First-principles data

Crystal & Symmetry & Method & Remark & Mixing energy relative to HfZr3O and HfZr3N in the Pm-3m structure [meV/atom] \\
\hline
Hf2Zr6ON & #225 & DFT-LDA & doubtful: it includes the strain energy of another functional's geometry & -12.06 \\